Calculated properties

- BaKSb2O6 (Fm-3m): r²SCAN crystallographic density Dx 6.17 g/cm³, decomposition energy (negative if stable) 59 meV/atom, cohesive energy 4.47 eV per atom, DOS at the Fermi level 0.07 per eV per atom